[transition-state theory on optB88-vdW//r2SCAN+rVV10] clean (100)-oriented TiN surface, reaction Ru(chd)(CO)3 → Ru(chd)(CO)2* + CO* (Ru(chd)(CO)3 = tricarbonyl(1,3-cyclohexadiene)ruthenium) at a full inhibitor layer of aniline (bound by aniline → C6H6N* + ½ H2; 4.5 per nm²), 1.78 nm² periodic slab, gas held at 10 Pa (remark: not checked against measurements; from a constrained structure, not a true saddle; the final products' energy is unknown; with estimated vibrations): log10 of the net rate per site in s⁻¹ at 150 °C, ignoring competing reactions = -50.2, log10 of the net rate per site in s⁻¹ at 250 °C, ignoring competing reactions = -41.2, log10 of the net rate per site in s⁻¹ at 350 °C, ignoring competing reactions = -35.0
[transition-state theory on rev-vdW-DF2//r2SCAN+rVV10] bare Ru(0001), reaction Ru(tmm)(CO)3 → C7H5O3Ru* + H* (by C-H scission; Ru(tmm)(CO)3 = tricarbonyl(trimethylenemethane)ruthenium) at a full inhibitor layer of dichlorodimethylsilane (bound by SiMe2Cl2 → SiC2H5Cl2* + ½ H2; 2.5 per nm²), 1.57 nm² cell, gas at 10 Pa (remark: not checked against measurements; a higher saddle may lie on the way; an unconfirmed saddle; may include the layer's own decomposition; other bonds change too; the true top may be higher; with estimated vibrations): log10 of the net rate per site in s⁻¹ at 150 °C, ignoring competing reactions = 4.2, log10 of the net rate per site in s⁻¹ at 250 °C, ignoring competing reactions = 4.2, log10 of the net rate per site in s⁻¹ at 350 °C, ignoring competing reactions = 4.1
[rev-vdW-DF2//r2SCAN+rVV10] clean W(110), reaction Y(MeCp)3 → C18H20Y* + H* (by C-H scission; Y(MeCp)3 = tris(methylcyclopentadienyl)yttrium), A = 1.13 nm² per cell (remark: not checked against measurements): ΔEr for forming the adsorbed products from the non-interacting reactants, with the surface annealed = -4.56 eV
[transition-state theory on ωB97M-V//r2SCAN+rVV10] amorphous HfO2 with 6.7 OH per 100 Å² of surface, reaction O-H* + HfCp(OMe)3 → O-Hf(C5H5)(OMe)2* + MeOH (HfCp(OMe)3 = (cyclopentadienyl)trimethoxohafnium) at a full inhibitor layer of butanethiol (bound by BuSH + OH* → C4H9S* + H2O; 3.3 per nm²), less one molecule per cell,, 1.19 nm² periodic slab, gas held at 10 Pa (remark: not checked against measurements; one patch of a glass that a learned potential made; with estimated vibrations): activation energy for reaction out of the adsorbed state from the Arrhenius equation at 250 °C = 0.74 eV, log10 k_fwd (k_fwd in s⁻¹, adsorbed reactant) at 250 °C = 6.0, log10 of the back-reaction rate constant in s⁻¹ at 250 °C = 12.2, Arrhenius activation energy for desorption of the gaseous product at 250 °C = 0.49 eV, log10 of the rate coefficient for desorption of the gaseous product in s⁻¹ at 250 °C = 12.3, log10 of the reactive uptake coefficient at 250 °C = -0.1
[transition-state theory on HSE06-D3(BJ)//r2SCAN+rVV10] α-cristobalite SiO2(101) slab with 4.9 Si-H terminations per nm² of surface, reaction Mo(CO)6 → Mo(CO)5* + CO, 1.63 nm² periodic slab, gas held at 10 Pa (remark: r2SCAN+rVV10 missed its lab check on sticking probabilities; a lower path may exist; the saddle may be that of another motion): log10 of the net rate per site in s⁻¹ at 150 °C, ignoring competing reactions = -12.3, log10 of the net rate per site in s⁻¹ at 250 °C, ignoring competing reactions = -9.8, log10 of the net rate per site in s⁻¹ at 350 °C, ignoring competing reactions = -8.1, log10 of the net rate per site in s⁻¹ at 450 °C, ignoring competing reactions = -6.8
[transition-state theory on rev-vdW-DF2//r2SCAN+rVV10] amorphous Si3N4 with 4.3 NH2 and 4.3 NH per nm², reaction [C2H4S2]H* + Ru(EtCp)2 → [C2H4S2]Ru(EtCp)* + EtCpH (Ru(EtCp)2 = bis(ethylcyclopentadienyl)ruthenium) at a full inhibitor layer of 1,2-ethanedithiol (bound by ethanedithiol + NH2* → C2H5S2* + NH3; 3.4 per nm²), less one molecule per cell,, 1.16 nm² cell, gas at 10 Pa (remark: not checked against measurements; its edge-sharing tetrahedra may be unusually reactive; one patch of a glass that a learned potential made; the reference layer relaxed to a lower form; the slab has a lower form; with estimated vibrations): Arrhenius activation energy for desorption of the gaseous product at 250 °C = 1.89 eV, log10 of the rate coefficient for desorption of the gaseous product in s⁻¹ at 250 °C = 0.2
[transition-state theory on HSE06-D3(BJ)//r2SCAN+rVV10] amorphous MoO3 with 4.1 OH/nm² (model of the native oxide on Mo), reaction O-H* + HfCl4 → O-HfCl3* + HCl at a full inhibitor layer of ethanol (bound by EtOH + OH* → C2H5O* + H2O; 3.4 per nm²), less one molecule per cell,, 1.46 nm² periodic slab, gas held at 10 Pa (remark: not checked against measurements; from a constrained structure, not a true saddle; one patch of a glass that a learned potential made; the products lie above the transition state; with estimated vibrations): log10 k_fwd (k_fwd in s⁻¹, adsorbed reactant) at 250 °C = 4.9
[rev-vdW-DF2//r2SCAN+rVV10] clean Cu(100), reaction Hf(NMe2)4 → Hf(NMe2)3* + NMe2* (Hf(NMe2)4 = tetrakis(dimethylamido)hafnium) at a full inhibitor layer of aniline (bound by aniline → C6H6N* + ½ H2; 3.9 per nm²), less one molecule per cell,, A = 1.01 nm² per cell (remark: not checked against measurements): transition-state level, with the zero of energy at the separated reactants = 0.61 eV, ΔE‡ (from the adsorbed state) = 1.54 eV, E(adsorbed products) − E(separated reactants) = 0.18 eV